Computed values

TlBr in Cmcm, sheet, 1 layer by LDA -> cleavage energy 0.39 J m-2
TiPd4 in I4/m, (110) surface, 4.4 Å film by vdW-DF-cx -> workfunction 4.68 eV
Ti7AgC8 in P4/mmm, no. 123, distant dopant pair by GFN1-xTB (tight binding) -> pair binding energy (negative = bound) 0.097 eV
YbAuIn2(001) in Cmcm, no. 63, 7.5-Å-thick slab by PBEsol -> average nearest-neighbor distance 2.905 Å, separation of the film's two opposite outermost atomic planes 6.480 Å, min. internuclear distance 2.827 Å
MgLaRhGe2 in I-4m2, no. 119, barium at the lanthanum position, 1/5 substitution by optB88-vdW (remark: doubtful: it includes the strain energy of another functional's geometry) -> substitutional energy 1.05 eV
CsCl-type ruthenium monoaluminide by HSE06 -> electronic density of states near the Fermi level (within about 0.4 eV) 0.606 states/eV per atom
RhNi3(111) in Pm-3m, no. 221, 4.1-Å-thick slab by r²SCAN -> magnetic moment 0.88 μ_B/atom
Cs2InCrI6(110) in Fm-3m, no. 225, 8.3-Å-thick slab by PBEsol (remark: not the ground state) -> EA 4.50 eV
CuAu-type copper indium disulfide by MACE-MPA-0 (machine-learned potential) -> bulk elastic modulus 62 GPa; vs observed: CuInS2 (chalcopyrite, I-42d): bulk modulus = 71.1 GPa
BaMnAs2O8 in C2/m, no. 12 by PBEsol (remark: not the ground state) -> bulk elastic modulus 64 GPa
Li4CaSb2(10-11) in R-3m, no. 166, 7.9-Å-thick slab by PBEsol -> surface formation energy 0.63 J m-2
TiRu5Al4 in P4/mmm by r²SCAN -> lattice parameter along the a axis 3.006 Å, unit cell dimension c 14.95 Å, theoretical density 8.125 g/cm³, average nearest-neighbor distance 2.594 Å, min. internuclear distance 2.582 Å
MgHgZn6SeSTe6 in Cm, no. 8 by HSE12 (remark: doubtful: it includes the strain energy of another functional's geometry) -> energy of mixing ΔE_mix (reference states: Mg2Zn6SeSTe6 and Hg2Zn6SeSTe6, both in space group Cm) -2.614 meV per atom
MgHg2Te3(100) in Cmc21, no. 36, 6.9-Å-thick slab by HSE06 -> ionization energy 6.00 eV
La5Pd2Ga in Fmmm, neutral Pd interstitial, 32-atom cell, from the pure elements by BEEF-vdW (remark: doubtful: it includes the strain energy of another functional's geometry) -> E_form -0.56 eV
Mo12PtAg2Al in P2/m, neutral Mo vacancy (next to 2 Ag, 1 Al, 10 Mo and 1 Pt), 32-atom cell by HSE06 -> electronic density of states near the Fermi level (within about 0.4 eV) 0.595 states/eV per atom
Ti2Co in Fd-3m, W substituting for Ti (6-fold site), 1 in 16 by MS1 -> electronic density of states near the Fermi level (within about 0.4 eV) 1.108 states/eV per atom
Ba2MgAg2 in P4/mbm, neutral Mg vacancy, 30-atom cell, from the pure elements by PET-MAD-S 1.6 (machine-learned potential) -> E_form 0.38 eV
wurtz-stannite Cu2HgSiS4, gold at the mercury position, 1/4 substitution by PET-OMat-S (machine-learned potential) -> substitutional energy 0.40 eV
TiPdIn in P63/mmc, no. 194, neutral nitrogen interstitial, 36 atoms per supercell by r²SCAN -> largest displacement of a host atom 0.344 Å
Sc7P3 in P63mc by r2SCAN+rVV10 -> electronic density of states near the Fermi level (within about 0.4 eV) 0.847 states/eV per atom
MgPdAu6 in I4/mmm, (100) surface, 6.0 Å film by HSE06 -> workfunction 4.72 eV
Na2Li2HfO4 in C2/m, no. 12 by SevenNet-l3i5+D3(BJ) (machine-learned potential) -> V/N 11.8 Å^3/atom
Hf4Nb2TiC7 in Imm2, no. 44, germanium at the carbon position (site 3 of 7), 1/14 substitution by r²SCAN -> electronic density of states near the Fermi level (within about 0.4 eV) 0.251 states/eV per atom
L12 Ni3Fe in Pm-3m, W substituting for Ni, 1 in 24 by HSE06 -> electronic density of states near the Fermi level (within about 0.4 eV) 0.251 states/eV per atom, spin polarisation near the Fermi level 10.93 %, total spin magnetic moment of the cell 43.18 μ_B, highest spin moment of any atom 3.487 μ_B
ScGaN2 in Cm, no. 8 by HSE06 -> V/N 12.5 Å^3/atom
BiSbSTe2 in Cm, no. 8 by LDA -> hole eff. mass (directional harmonic avg.) 0.298 m_e
Nb5CrCN5 in Pm, no. 6 by PBEsol (remark: not the ground state) -> electronic density of states near the Fermi level (within about 0.4 eV) 0.437 states/eV per atom, spin polarisation near the Fermi level 7.49 %, highest spin moment of any atom 2.444 μ_B
HfTiN2O in I4mm, no. 107, vanadium at the titanium position, 1/5 substitution by PBEsol -> substitutional energy 2.02 eV
Ta6TiC7 in R-3m, no. 166, nitrogen at the carbon position (site 1 of 4), doped with 3.57% nitrogen by PBEsol -> electronic density of states near the Fermi level (within about 0.4 eV) 0.304 states/eV per atom
Ti2Rh3(001) in I4/mmm, no. 139, 22.4-Å-thick slab by rev-vdW-DF2 -> electronic density of states near the Fermi level (within about 0.2 eV) 0.685 states/eV per atom
Ba4BiSe2 in I41/amd, no. 141, iodine at the selenium position, 1/8 substitution by r2SCAN+SOC (remark: doubtful: it includes the strain energy of another functional's geometry) -> substitutional energy 1.44 eV